Calculated properties

Within DD-r2SCANH, Pb replacing Ti (Pb(Ti)) in rhombohedral BaTiO3 (1 in 7) is found to have a theoretical widest DOS gap near the Fermi level E_F of 4.106 eV and a theoretical occupied-unoccupied gap of 4.106 eV. Measurements on BaTiO3 (P4mm) find a band gap of 3.3 eV (n-type).
Within DFT-PBEsol, the (10-10) facet of hexagonal HfPdAs (P-62m, No. 189) (11.5 Å film) is found to have a mean density of states in a window of roughly ±0.2 eV centred on E_F of 0.617 states/eV per atom.
Within DFT-r2SCAN, Na replacing Hf (Na(Hf)) in tetragonal HfTiAl2 (P4/mmm, No. 123) (1 in 8) is found to have an a of 4.110 angstrom, a lattice parameter c of 4.130 angstrom, an average distance from the impurity site to the 12 nearest atoms of 2.934 angstrom and a change in average atomic volume of 0.437 %.
Within r2SCAN+rVV10, Mo substituting for V in BaV2P2 (I4/mmm) (1 in 10) is found to have a mean density of states in a window of roughly ±0.4 eV centred on E_F of 0.594 states/eV per atom.
The (10-10) facet of hexagonal PbCdSe2 (P6_3mc, No. 186) (7.3 Å film) was studied in HSE06@PBE, where its theoretical smallest direct gap equals 2.112 eV.
Al replacing Sn (Al(Sn)) (site 2 of 2) in rhombohedral Sn2BiTaO6 (R3, No. 146) (1 in 8) was studied in r2SCAN+rVV10, where its ΔE_sub equals -1.41 eV.
Within AM05, trigonal BaCa2MgSnSiO8 (P3, No. 143) is found to have a conduction-band effective mass of 0.49 m₀.
Within HSE06+D3, a two-dimensional (2D) nanosheet of monoclinic Ge2PtS2Te2 (C2/m, No. 12) (1 layer) is found to have a theoretical band gap of 1.54 eV.
Within DFT-HSE06, L12 MnNi3 (Pm-3m) is found to have a mean density of states in a window of roughly ±0.4 eV centred on E_F of 0.367 states/eV per atom, a spin polarisation in the vicinity of the Fermi level of -39.71 % and a largest single-site spin moment (m_max) of 3.944 μ_B. Experimentally, it has an ordered moment of 3.2 μB (for Mn, ordered alloy).
Within DFT-HSE06, a neutral Hg-on-S antisite (next to 4 Hg) in CdHg2S3 (I-4m2) (30-atom cell, from the pure elements) (remark: doubtful: it includes the strain energy of another functional's geometry) is found to have a formation energy of 2.94 eV.
Within DFT-r2SCAN, Ag replacing Pt (Ag(Pt)) in cubic Rh7Pt (Fm-3m, No. 225) (1 in 4) is found to have a mean density of states in a window of roughly ±0.4 eV centred on E_F of 1.367 states/eV per atom.
Within OFR2, the (101) facet of tetragonal Cr8Rh (I4/mmm, No. 139) (8.1 Å film) (remark: doubtful: it includes the strain energy of another functional's geometry) is found to have an E_surf of 3.29 J/m2.